Simulation summary

When the gas-phase reaction Ta(NEt)Et3 → Ta(NEt)HEt2 + C2H4 is calculated with ωB97M(2)//PBE0-D3(BJ) (remark: not checked against measurements), the enthalpy of reaction at 298 K is 118.9 kJ/mol.

When the gas-phase reaction NbOCl3 → NbCl3 + O is calculated with rev-vdW-DF2//PBE0-D3(BJ) (remark: not checked against measurements), the enthalpy of reaction at 298 K is 795.7 kJ/mol.

We ran rev-vdW-DF2//PBE0-D3(BJ) on the gas-phase reaction AlH2(CH3) → AlH(CH2) + H2 (remark: not checked against measurements) and found that its enthalpy of reaction at 298 K is 250.8 kJ/mol.

When the gas-phase reaction [CH3][N]1[SiH]2[N]([CH3])[C]12[CH3] → [CH3][N]1[SiH]2[N][C]12[CH3] + CH3 is calculated with CCSD(T)//PBE0-D3(BJ), the enthalpy of reaction at 298 K is 272.7 kJ/mol.